{"formula": "titanium nitride bromide", "sg": "#166", "case": "biaxially strained by +1.5% in the (0001) plane", "xc": "r2SCAN+rVV10", "calculated smallest direct gap [eV]": 1.509}
{"formula": "Sr₅N₂Se₂", "sg": "#12", "case": "biaxially strained by -1.5% in the (001) plane", "xc": "HSE06", "calculated smallest direct gap [eV]": 1.719, "hole mass (harmonic mean over directions) [m_e]": 1.703, "energy relative to the unstrained cell [meV/atom]": 3.952, "mean in-plane stress, positive in tension [GPa]": -1.581}